Calculations on the reaction GeH3SiH3(g) + H* → SiH3* + GeH4(g) (exchange with a surface group; the two bonds swap partners) at a surface Ge atom on Ge(110)-H surface (A = 1.36 nm² per surface cell) with transition-state theory on HSE06-D3(BJ)//r2SCAN+rVV10 (remark: not checked against measurements) yield a base-10 logarithm of the per-site rate (s⁻¹, per free site) of barrier crossing from the gas at 1 Torr and 300 °C of -14.1, a base-10 logarithm of the per-site rate (s⁻¹, per free site) of barrier crossing from the gas at 1 Torr and 400 °C of -11.6, a base-10 logarithm of the per-site rate (s⁻¹, per free site) of barrier crossing from the gas at 1 Torr and 500 °C of -9.8, a log₁₀ of the first-order rate constant for reaction from the adsorbed state, in s⁻¹, at 300 °C of -6.3, a log₁₀ of the first-order rate constant for reaction from the adsorbed state, in s⁻¹, at 400 °C of -3.4 and a log₁₀ of the first-order rate constant for reaction from the adsorbed state, in s⁻¹, at 500 °C of -1.4.
With transition-state theory on HSE06-D3(BJ)//r2SCAN+rVV10 with a ωB97M-V cluster correction, we obtain for the etch step (*CH2)SiF(CH3)2 + HCl(g) → *CH3 + SiClF(CH3)2(g) (HCl breaking the last Si-C back bond) on α-cristobalite SiO2(101) with 4.9 single silanols per nm² (1.63 nm² cell) (remark: r2SCAN+rVV10 missed its lab check on barriers) a log10 reaction rate (s⁻¹ per free site, from gas, 1 Torr, 25 °C) of -24.0, a log10 reaction rate (s⁻¹ per free site, from gas, 1 Torr, 250 °C) of -12.7, a log10 reaction rate (s⁻¹ per free site, from gas, 1 Torr, 600 °C) of -6.6, a base-10 logarithm of the first-order rate constant in s⁻¹ for reaction of the adsorbed reactant at 25 °C of -20.3, a base-10 logarithm of the first-order rate constant in s⁻¹ for reaction of the adsorbed reactant at 250 °C of -6.4 and a base-10 logarithm of the first-order rate constant in s⁻¹ for reaction of the adsorbed reactant at 600 °C of 1.0.